formula & symmetry & case & theory & remark & result \\
\hline
NaCl-type gadolinium monoxide & - & - & DFT (PBE) & - & G 81.4 GPa; elastic modulus 202 GPa \\
HfBe2 & P63/mmc & no spin & DFT (r2SCAN) & - & volume 12.7 A^3/atom \\
hexagonal MoBeN$_{2}$ & P6$_{3}$mc, No. 186 & - & DFT (r2SCAN) & - & formation energy -0.91 eV atom⁻¹ \\
monoclinic CdTl$_{2}$F$_{4}$ & C2/m, No. 12 & - & DFT (r2SCAN) & - & computed minimum direct energy gap 3.59 eV \\
cubic TaGaRa$_{2}$O$_{6}$ & Fm$\bar{3}$m, No. 225 & - & DD-r²SCANH with spin-orbit coupling & - & computed band-gap energy 6.06 eV \\
CaSnF6 & R-3 & - & r²SCAN+U & - & net spin moment 0.00 μ_B/atom \\
BaSrI4 & P4/mmm & - & r²SCAN+rVV10 & - & volume 44.5 A^3/atom \\
rhombohedral Co$_{4}$CaO$_{5}$ & R$\bar{3}$m, No. 166 & - & r²SCAN+U & - & formation energy -1.60 eV atom⁻¹ \\
tetragonal PdRb$_{2}$F$_{5}$ & P4/mmm, No. 123 & - & hybrid DFT (HSE06) & - & formation energy -2.23 eV atom⁻¹ \\
tetragonal tantalum dioxyfluoride (TaO$_{2}$F) & P4/mmm, No. 123 & - & r²SCAN+rVV10 & - & formation energy -3.13 eV atom⁻¹ \\
trigonal Ti$_{2}$NiN$_{3}$ & P$\bar{3}$m1, No. 164 & - & r²SCAN+rVV10 & - & maximum atomic magnetic moment μ$_{max}$ 1.47 μB; volume magnetization μ$_{0M}$ 0.00 T; magnitude of the spin polarization at the Fermi level 0.0 %; energy of the lowest non-ferromagnetic order relative to the ferromagnetic state -30 meV per magnetic atom \\
glaserite-type V$_{2}$YbK$_{3}$O$_{8}$ & - & - & the free ion's multiplets & - & effective magnetic moment of the free f ion at 300 K 4.5 μB \\
Sr2BiOsO6 & C2/m & - & DFT (r2SCAN) & - & formation energy -2.03 eV atom⁻¹ \\
orthorhombic Mn$_{2}$CuPbO$_{6}$ & Cmmm, No. 65 & - & r²SCAN+U & - & net spin moment 0.50 μ_B/atom \\
orthorhombic ordered Mg$_{0.75}$Cd$_{0.25}$S & Pmn2$_{1}$, No. 31 & - & DFT (r2SCAN) & - & volume 23.3 A^3/atom \\
triclinic (C$_{4}$H$_{4}$N$_{2}$)(I$_{2}$) & P$\bar{1}$, No. 2 & - & r²SCAN+D4 & - & volume 17.0 A^3/atom \\
tetragonal Fe$_{2}$HoBaO$_{5}$ & P4/mmm, No. 123 & - & DFT (PBE) & 4f moments left out & maximum atomic magnetic moment μ$_{max}$ 3.20 μB; volume magnetization μ$_{0M}$ 0.00 T; magnitude of the spin polarization at the Fermi level 0.0 %; energy of the lowest non-ferromagnetic order relative to the ferromagnetic state -94 meV per magnetic atom \\
Ag2MnGaTe4 & I-4 & - & DFT (r2SCAN) & - & formation energy -0.31 eV atom⁻¹ \\
La3Lu4Th4 & I4/mmm & - & DFT (r2SCAN) & - & formation energy 0.05 eV atom⁻¹ \\
tetragonal RhCs$_{2}$Cl$_{4}$F$_{2}$ & I4/mmm, No. 139 & - & r²SCAN+rVV10 & - & volume 26.6 A^3/atom \\
trigonal Nb$_{2}$TaS$_{6}$ & P$\bar{3}$1m, No. 162 & - & r²SCAN+rVV10 & - & formation energy -1.19 eV atom⁻¹ \\
tetragonal NbAg$_{2}$KS$_{4}$ & I$\bar{4}$2m, No. 121 & - & HSEsol & - & formation energy -0.78 eV atom⁻¹ \\
orthorhombic MoLiF$_{4}$ & Pbcn, No. 60 & - & r²SCAN+U & - & calculated density 4.18 g/cm³ \\
cubic InHf$_{3}$ & Pm$\bar{3}$n, No. 223 & - & DFT (r2SCAN) & - & calculated density 12.47 g/cm³; cohesive energy E$_{c}$ 5.52 eV atom⁻¹; total density of states (TDOS) at E$_{F}$ 0.728 per eV per atom \\